Calculated properties

Within optB88-vdW on rev-vdW-DF2 geometries, an ordered monolayer of the thiol C2H6S (R-SH → RS* + H*, R = ethyl, H* on a surface anion) on clean (-111) surface of monoclinic HfO2 (molecular coverage 2.29 nm⁻², 1 per periodic cell) (remark: this kind of calculation missed its lab check; such changes were mostly too negative) is found to have a vacuum level shift ΔE_vac on coating, excluding band bending of -0.79 eV.

Within HSE06 on r2SCAN geometries, an O atom (bonded to 2 Ga and 1 Zn at 1.87 to 1.96 Å) in InGaZnO4 (amorphous, low density, 5.24 g/cm³) (quenched structure 2, no defects) (remark: such values missed their lab check; a learned potential made the glass) is found to have a ¹⁷O C_Q of 4.67 MHz.

an isolated pair of neutral Si and S atoms (lowest electronic state found, spin-unrestricted) was studied in scalar-relativistic r2SCAN, where its 2M_S at R = 0.9 Å equals 0.00, its 2M_S at R = 1 Å equals 0.00, its 2M_S at R = 1.1 Å equals 0.00, its 2M_S at R = 1.2 Å equals 0.00, its 2M_S at R = 1.3 Å equals 0.00 and its 2M_S at R = 1.4 Å equals 0.00.

the gas-phase reaction MoOF4 + Si(NH2)(OSiH3)3 → Mo(NHSi(OSiH3)3)(OH)F4 (second reactant: a molecular model of an amino group on oxide; surface modeled: silicon oxynitride) was studied in ωB97X-D3(BJ), where its q_Hirshfeld(Mo) in the first reactant equals 1.13 e, its d(H–N) of the reacting bond in the second reactant equals 1.01 Å and its second-reactant Mayer bond order for the H–N bond that undergoes reaction equals 0.93.

Within r²SCAN, a vacancy of C next to a vacancy of C in 4H-SiC (P63mc) (4H polytype, charge +2, on the C site with 4 Si at 1.89 Å and the C site with 4 Si at 1.88 to 1.90 Å) (remark: such values missed their lab check; the frozen core may make Si's shifts 10 to 20% too large) is found to have an initial-state shift in Si 2p core-electron binding energy (ΔCEBE) from its perfect-crystal value, for a single atom 1.3 Å from the defect center of 0.92 eV, an initial-state shift in Si 2p core-electron binding energy (ΔCEBE) from its perfect-crystal value, for a single atom 2.1 Å from the defect center of 1.35 eV, an initial-state Si 2p core-level shift (CLS) in binding energy vs. pristine bulk, mean over 2 atoms 2.5 Å from the defect centre of 1.39 eV, an initial-state Si 2p core-level shift (CLS) in binding energy vs. pristine bulk, mean over 2 atoms 3.1 Å from the defect centre of 1.29 eV and an initial-state shift in Si 2p core-electron binding energy (ΔCEBE) from its perfect-crystal value, for a single atom 3.3 Å from the defect center of 0.38 eV.

Within RPBE//rev-vdW-DF2, Cu(hfac)2 adsorbed on Al-terminated θ-CuAl2(001) precovered with 1.6 CH3CH(CH2)CH3 per nm² (1.83 nm² cell, hfac: hexafluoroacetylacetonate) (remark: the same calculation in rev-vdW-DF2 missed its lab check on clean surfaces; the surface itself rearranges; an adsorbed state may be short-lived; it may split as it lands; the layer has a lower arrangement that the search missed) is found to have an adsorption energy, with more negative values meaning stronger binding of -2.14 eV and an adsorption energy difference from the bare surface (positive if weaker) of 1.14 eV.

Bis(ethylcyclopentadienyl)ruthenium adsorbed on a full inhibitor layer of aniline (bound by aniline → C6H6N* + ½ H2; 2.6 per nm²), less one molecule per cell, on clean Mo(110) (simulation cell cross-section 1.54 nm²) was studied in rev-vdW-DF2//r2SCAN+rVV10 (remark: not checked against measurements), where its non-dissociative adsorption energy (negative if bound) equals -0.75 eV.

the dissociation of adsorbed BO into adsorbed B and O on Ni/Si-terminated NiSi(111) was studied in harmonic transition-state theory on r2SCAN+rVV10//rev-vdW-DF2 (remark: the same calculation in rev-vdW-DF2 missed its lab check on barriers; the barrier may be too low, as DFT didn't follow the whole path), where its 200 °C forward rate constant, log10(k/s⁻¹) equals -1.8, its 300 °C forward rate constant, log10(k/s⁻¹) equals 0.9, its 400 °C forward rate constant, log10(k/s⁻¹) equals 2.7 and its log10 of the reverse reaction rate per site in s⁻¹ at unit coverages and 300 °C equals 0.3.

Within HSE06-D3//r2SCAN+rVV10, adsorbed SiH3(NiPr2) on a bare α-Al2O3 (0001) surface (adsorbed without dissociation, 0.73/nm²) (remark: not checked against measurements; at best metastable, as a reacted form is lower in r2SCAN+rVV10) is found to have an Ead (negative values indicate attraction to the surface) of -2.12 eV.

the gas-phase dissociative electron attachment e⁻ + SnF4(OMe2) → SnF4⁻ + Me2O was studied in PBE0-D3(BJ)//ωB97X-D3(BJ) (remark: not checked against measurements), where its reaction threshold energy from thermochemistry at 0 K equals -1.66 eV.

Within harmonic transition-state theory on rev-vdW-DF2, the surface reaction Ta(NH2)F4(a) → Ta(NH)F4(a) + H(a) on the N termination of ε-TaN(10-11) (remark: this method missed its lab check on barriers) is found to have a 200 °C forward rate constant, log10(k/s⁻¹) of 0.3, a 300 °C forward rate constant, log10(k/s⁻¹) of 2.5, a 400 °C forward rate constant, log10(k/s⁻¹) of 4.0 and a log10 of the reverse reaction rate per site in s⁻¹ at unit coverages and 300 °C of -6.5.

Within PBE0-D3(BJ), the gas-phase reaction Ti(OMe)3(OtBu) → Ti(OH)(OMe)3 + Me2C=CH2 (remark: not checked against measurements) is found to have a 298 K reaction enthalpy of 79.3 kJ mol⁻¹ and a ΔrS(298 K, 1 bar) of 188 J/(mol K).

Within HSE06, C on Si's site next to Ge on Si's site in α-quartz SiO2 (P3221) (charge +1, spin 1/2, about C1 symmetry, nucleus: Si with 4 O at 1.61 to 1.62 Å, 4.17 Å from the atom with the most spin) is found to have a Voronoi spin population of the atom of 0.000 electrons.

Within r2SCAN+rVV10, a 5-atom Au cluster on bare TiN(100) (lowest flat-lying form) is found to have a closest Au···Au contact within the cluster of 2.64 Å, a d_min(Ti_surf) of 2.62 Å, a qB(cluster) of -1.75 e, a net Hirshfeld spin moment of the cluster of 0.0 μB and an adhesion energy from a single-point free-cluster reference at the supported geometry (positive if bound) of 8.53 eV.

the (111) face of copper with one nickel atom incorporated substitutionally in its first atomic layer was studied in r2SCAN+rVV10 on rescaled rev-vdW-DF2 geometries (remark: the same calculation in rev-vdW-DF2 missed its lab check on pure metals), where its energy of substituting an atom from ferromagnetic solid nickel for copper, with the removed atom going to solid copper equals 0.24 eV and its E_seg (vs. equivalent site 4.1 Å deep, negative when this site is preferred) equals 0.25 eV.

H-segregated Ru(0001)/wz-AlN(000-1) coincidence interface, N-terminated (0.76 nm² of interface per solute atom, surface cell ratio 4:3, relative rotation 30°, residual AlN strain 0.5% / 0.5%) was studied in RPBE (remark: the same calculation in r2SCAN missed its lab check; an idealized interface, with no sites tried inside the AlN), where its solute-induced change in the work of separation per solute atom in the Rice-Wang model, solute on the Ru side after fracture (negative = embrittling) equals -0.86 eV.